DFT results

formula & system & theory & remark & Bader charge of the reacting Si atom at the transition state [e] & Bader charge of the reacting F atom at the transition state [e] & Bader charge of the reacting Ru atom at the transition state [e] & Bader charge of the reacting O atom at the transition state [e] \\
\hline
a-SiO2 surface covered with fluorine at 4.1 atoms/nm² & reaction F* + RuO4 → RuO4F* (bound by one of its O in the place of that F), 1.45 nm² cell & r2SCAN+rVV10 & one patch of a glass that a learned potential made; the saddle may be that of another motion; the slab has a lower form & 3.36 & -0.58 & 2.51 & -1.23 \\